Calculated properties

Calculations on an Y dopant on an Al site in AlN (overall spin moment 1 μB when the defect charge is +1, 0 μB when it is 0) with r2SCAN (remark: one charge would lose its carrier to a band; this method missed its lab check) yield a transition level ε(+/0) measured from the VBM of -0.24 eV and a transition level ε(+/0) measured down from the CBM of 5.15 eV.